Computed values

Task: estimate the r2SCAN meta-GGA result for HfZr in P-6m2, hexagonal ((0001) in-plane biaxial strain of -4.5%).
Answer: cell volume per atom 21.6 Å3/atom